First-principles data

formula	symmetry	theory	result
Cs3Y2NpTe6	C2/m	r2SCAN+rVV10	hole eff. mass (b direction) 1.3 m0; mh* (∥ a) 1.6 m0; out-of-plane hole effective mass (⊥ ab) 11 m0
K3Pr2ErTe6	C2/m	r2SCAN+rVV10	mh* (∥ a) 0.40 m0; hole eff. mass (b direction) 0.40 m0; out-of-plane hole effective mass (⊥ ab) 2.1 m0
C3H18ClLaNO13P3	Cc	r2SCAN+rVV10	mh* (17° from a*) 5.2 m0; hole eff. mass (b direction) 21 m0; hole band mass in a direction inclined at 17° to [001] 46 m0
Cs3EuF7	Cm	r2SCAN	out-of-plane hole effective mass (⊥ ab) 5.1 m0; hole eff. mass (b direction) 42 m0
BaCoO2	P3121	r2SCAN+U	effective hole mass parallel to the ab plane 6.5 m0; hole effective mass along the c axis 5.8 m0
C16H10N4O5	C2/c	r2SCAN+rVV10	hole eff. mass (2° from [101]) 1.9 m0; hole eff. mass (b direction) 5.2 m0; hole effective mass along [10−1] 6.8 m0
SrH2	P63/mmc	r2SCAN	effective hole mass parallel to the ab plane 0.25 m0; hole effective mass along the c axis 3.3 m0
Cs2BeCrS4	Fddd	r2SCAN+rVV10	mh* (∥ a) 2.9 m0; hole effective mass along the c axis 32 m0
TlYZnSe3	Cmcm	r2SCAN+rVV10	mh* (∥ a) 0.69 m0; hole eff. mass (b direction) 0.73 m0; hole effective mass along the c axis 0.92 m0
YPSe4	P21/c	r2SCAN+rVV10	hole eff. mass (b direction) 0.87 m0; hole band mass in a direction inclined at 16° to [001] 1.5 m0; mh* (16° from a*) 4.8 m0
C12H4B2Br2Cl4	C2/c	r2SCAN+rVV10	hole eff. mass (b direction) 4.4 m0
CsZn2(BO3)Cl2	R32	r2SCAN	effective hole mass parallel to the ab plane 1.5 m0